First-principles data

Calculations on monoclinic ordered Bi2Se0.5S0.5Te2 (C2/m) (100% unlike-species pairs, C2/m ordering) with HSE06+D3 yield a volume per atom of 32 Å³/atom.
Calculations on orthorhombic ordered CsCaAs0.25P0.25Sb0.5 (Ama2) with r2SCAN yield a volume per atom of 40 Å³/atom.
With PBEsol, we obtain for monoclinic FeCo3Au3 (Cm) a volume per atom of 14 Å³/atom.
With MACE-MPA-0 (machine-learned potential), we obtain for monoclinic Co4PdPt3 (Cm) a volume per atom of 13 Å³/atom.